With MACE-MPA-0 (machine-learned potential), we obtain for Yb₃GdCu₈ (P4̄m2) a formation enthalpy of -0.24 eV/atom. Calculations on Sc₆S₅ (C2/m) with r2SCAN yield a formation enthalpy of -1.97 eV/atom. With PBEsol, we obtain for Y3Zn2Ga (P4/mmm) a formation enthalpy of -0.46 eV/atom. With PBEsol, we obtain for Mg₂HfGa₅ (I4/mmm) a formation enthalpy of -0.24 eV/atom. Calculations on Ta2NbVN4 (P-6m2) with r²SCAN+rVV10 (remark: doubtful: it includes the strain energy of another functional's geometry) yield a formation enthalpy of -1.38 eV/atom. Calculations on NaGaSi (P6₃/mmc) with PBEsol yield a formation enthalpy of -0.06 eV/atom. Calculations on MnFeAl2 (I-4m2) with LDA (remark: doubtful: it includes the strain energy of another functional's geometry) yield a formation enthalpy of -0.18 eV/atom. Calculations on Bi₆Se₄S₂Te₃ (Cm) with rev-vdW-DF2 yield a formation enthalpy of -0.36 eV/atom. When NiBi (hexagonal, P63/mmc) is measured, the formation enthalpy is -7.7 kJ/mol (298 K). With r²SCAN+rVV10, we obtain for NiBi (nickel bismuthide) (Cmcm) a formation enthalpy of 0.11 eV/atom. With SevenNet-l3i5 (machine-learned potential), we obtain for Zn₅CdB₂P₂O₁₄ (P1) a formation enthalpy of -1.89 eV/atom. Calculations on Ge5Si (P21/m) with PBEsol yield a formation enthalpy of 0.01 eV/atom. With LDA, we obtain for a sheet of Zr₂TiTe₆ (C2/m) (1L) a formation enthalpy of -0.79 eV/atom.